| compound | space group | case | functional | result |
|---|---|---|---|---|
| Ti3TaN | Pm-3m | - | r2SCAN+D3(BJ) | DOS within ~0.4 eV of EF 0.579 states/eV per atom |
| La3PdSn3Ge2 | P-62m | (10-10) surface, 19.8 Å film | BEEF-vdW | work function 2.89 eV |